single Mo adatom on 3%-biaxially-tensile-strained monolayer WS2 / PBEsol (remark: the same calculation in r2SCAN+rVV10 missed its lab check on metal adatoms; the adatom is metastable, as it's lower once it enters or rearranges the surface) / adatom adsorption energy E_ads (gas-phase atom as zero, negative if bound): -2.752 eV
Si(111) covered by 1 ML F (one per top Si atom), etch step (*Si)3SiF + Br(g) → (*Si)2SiBrF + *Si• (Br• breaking the Si-Si back bond), 1.15 nm² cell / r2SCAN+rVV10 (remark: its electronic state is in doubt) / length of the newly formed Si-Br bond in the product: 2.24 Å
H2SO4-promoted Si–N hydrolysis of the silicon nitride model cluster Si(NHSiH3)2F-NHSiH3 in water, 3 further explicit waters, etchant at 1 mol/L, its parts already together, associative path / LC-ωPBE-D3(BJ)/SMD//B3LYP-D4 (remark: this method missed its lab check; the change with temperature is unreliable; another of the molecules may react from a side branch more easily; ωB97M-V's Si-N barriers are far below those from measured etch rates) / per-bond log10 TST rate (rate in s⁻¹) for 1 M preassociated etchant at T = 80 °C: 6.9 / per-bond log10 TST rate (rate in s⁻¹) for 1 M preassociated etchant at T = 160 °C: 6.1
gaseous PH(SiH3), name: hydrido(silyl)phosphorus / G0W0@ωB97X-D3(BJ)//ωB97X-D3(BJ) (remark: not checked against measurements) / binding energy of occupied level 7, counted from the highest, with levels of like energy grouped: 13.4 eV / binding energy of occupied level 8, counted from the highest, with levels of like energy grouped: 17.5 eV / binding energy of occupied level 9, counted from the highest, with levels of like energy grouped: 19.9 eV / binding energy of occupied level 10, counted from the highest, with levels of like energy grouped: 20.5 eV
AlN (P63mc), lithium interstitial at a perfect basal screw dislocation with b = 1/3⟨11-20⟩, Burgers vector 1/3⟨11-20⟩, line along ⟨11-20⟩, core structure: shuffle set, in the middle of a six-membered ring, one defect per 12.4 Å of line / HSE06 on r2SCAN geometries (remark: the same calculation in r2SCAN missed its lab check in Si) / defect–dislocation interaction energy, attraction counted as positive, Fermi energy 0.27 eV above the valence band edge: 0.73 eV / defect–dislocation interaction energy, attraction counted as positive, Fermi energy 5.28 eV above the valence band edge: 3.49 eV
amorphous indium gallium zinc oxide with an atomic ratio of In:Ga:Zn = 1:2:1, Zn atom (bonded to 3 O; to 4 O without the defect; 2.65 Å from the defect) at an O vacancy (charge +2; the missing O was bonded to 1 In, 1 Ga and 2 Zn; nearest metals Ga at 2.5 Å, In at 2.6 Å, Zn at 2.6 Å, Zn at 3.4 Å and Ga at 3.5 Å) / LAK on r2SCAN geometries (remark: such values missed their lab check; a learned potential made the glass) / ⁶⁷Zn NMR quadrupolar coupling parameter C_Q: 52.3 MHz
HfS2 (P-3m1), 1T polytype, in shear on (0001) along [-1100], other stresses relaxed / optB88-vdW (remark: the same calculation in r2SCAN+rVV10 missed its lab check; the indices depend on the axes' setting, which may be turned 180° about c from the usual one) / ideal shear strength (first maximum of the true stress): 0.86 GPa
clean Mo(110), Cl atom (bonded to 3 Mo of the surface; one of 2 alike) of reacted TaCl5 (split into Cl3Ta (on Mo) and 2 × Cl (on Mo)), coverage 0.89 per nm² / RPBE ΔSCF on r2SCAN+rVV10 geometries (remark: not checked against measurements; other products may be lower) / ΔE_B(Cl 2p3/2) + Φ(adsorbate-free surface), relative to the average over 5 Cl bonded to Ta in gaseous TaCl5: -1.95 eV
MgZnSe2 (P-4m2), interstitial P, an ordered alloy / DD-RSH-CAM (remark: a lower state may be missing; a further charge may be stable; this method missed its lab check) / lowest value of q among the stable charge states: -1 e
GaN, Sc dopant on a Ga site neighboring a Li dopant on a Ga site, charge -1, spin 1/2, about C1 symmetry, nucleus: Ga with 4 N at 1.93 to 1.95 Å, 1.94 Å from the atom with the most spin, the higher in isotropic coupling's size of 2 such / r2SCAN on HSE06 geometries (remark: the isotropic part lacks core polarization; in a test radical the isotropic part was over 25% off the all-electron value) / Fermi contact term for ⁶⁹Ga: -99.6 MHz / dipolar hyperfine coupling T(⁶⁹Ga) (A∥ = A_iso + 2T): -0.62 MHz
zircon-type ZrSiO4, missing O atom neighboring a N dopant on an O site, charge 0, spin 1/2, about Cs symmetry, nucleus: Si with 2 O at 1.63 Å and 1 N at 1.64 Å, with the most spin / DD-PBE0 on HSE06 geometries (remark: this charge is never the stable one; the isotropic part lacks core polarization) / ²⁹Si isotropic hf coupling (A_xx + A_yy + A_zz)/3: -265 MHz / anisotropic ²⁹Si hyperfine constant b (A∥ = a + 2b): -35.5 MHz
reaction Si3H8* → SiH3SiH2* + SiH3* on Ni/Si-terminated NiSi(111) precovered with 1.9 (EtCp) per nm², 1.54 nm² cell / RPBE//rev-vdW-DF2 (remark: the barrier may be too high, as the path starts above the reactants' lowest state; the saddle has no imaginary mode on a rigid slab; an earlier saddle may be higher; the reactant is unbound in this method, so this means little) / activation energy (E_a) relative to the adsorbed reactant state: 0.60 eV
amorphous In-Zn mixed oxide with a molar In-to-Zn ratio of 1:2, O atom (bonded to 1 In and 3 Zn at 1.89 to 2.12 Å), defect-free, quenched sample 7 / r2SCAN with semicore states (remark: such values missed their lab check; a learned potential made the glass) / ¹⁷O quadrupole coupling C_Q (eQV_zz/h): -1.00 MHz
C (Fd-3m), substitutional In atom, charge 0, spin 1/2, about C3v symmetry, nucleus: C with 4 C at 1.52 to 1.55 Å, 2.27 Å from the atom with the most spin, mean of 3 alike / r2SCAN on HSE06 geometries / net unpaired spin inside the atomic Voronoi polyhedron: 0.042 electrons
amorphous Ga-Zn mixed oxide with a molar Ga-to-Zn ratio of 5:1, Ga atom (bonded to 4 O; 2.55 Å from the defect) at interstitial H (charge -1; as a hydroxyl; nearest metals Zn at 2.5 Å, Ga at 2.5 Å, Ga at 2.6 Å, Ga at 2.6 Å and Ga at 2.8 Å) / HSE06 on r2SCAN geometries (remark: such values missed their lab check; a learned potential made the glass; metals trap two of the electrons; the sign means little, as η is near 1) / C_Q(⁷¹Ga): -8.5 MHz
amorphous In-Ga mixed oxide with a molar In-to-Ga ratio of 3:1, O atom (bonded to 2 In and 1 Ga; 2.95 Å from the defect) at an O vacancy holding one H (charge -1; as H on metal; the missing O was bonded to 3 In and 1 Ga; nearest metals In at 2.1 Å, In at 2.2 Å, Ga at 2.5 Å, In at 2.7 Å and In at 3.6 Å) / LAK on r2SCAN geometries (remark: such values missed their lab check; a learned potential made the glass; it may ionize in a larger cell; metals trap two of the electrons, and in HSE06 such forms are almost never as stable as charge +1) / ¹⁷O quadrupole coupling C_Q (eQV_zz/h): 4.57 MHz